DFT results

crystal & system & method & remark & log10 of the backward rate constant in s⁻¹ (300 °C, per site at unit coverages) \\
\hline
RuO(CH$_{2}$CHCHCH$_{2}$)(ads) → Ru(CH$_{2}$CHCHCH$_{2}$)(ads) + O(ads) on the Ru(10$\bar{1}$5) surface & - & harmonic transition-state theory on optB88-vdW//rev-vdW-DF2 & the same calculation in rev-vdW-DF2 missed its lab check on barriers & 6.1 \\
chlorine-assisted abstraction SiH$_{4}$* + Cl* → SiH$_{3}$* + HCl* on Mo(110) precovered with 8.9 Cl per nm² & supercell area of 1.12 nm² & harmonic transition-state theory on rev-vdW-DF2 & this method missed its lab check on clean surfaces' barriers; the layer rearranges into a higher form than its reference, and a lower one may exist; a lower path, on which other bonds change too, may exist; only an estimate, as no saddle converged & 1.8 \\
SiIN(CH$_{3}$)$_{2}$* → N(CH$_{3}$)$_{2}$* + SiI* on Si-terminated tetragonal MoSi$_{2}$(112) & - & harmonic transition-state theory on rev-vdW-DF2 & this method missed its lab check on barriers; the surface itself rearranges & 10.4 \\
SiCl$_{2}$I$_{2}$* → SiClI$_{2}$* + Cl* on C49 TiSi$_{2}$(021) (Si-terminated, a < c < b setting) & - & harmonic transition-state theory on optB88-vdW//rev-vdW-DF2 & the same calculation in rev-vdW-DF2 missed its lab check on barriers; the surface itself rearranges; an adsorbate has partly split; a lower path, on which other bonds change too, may exist & -3.1 \\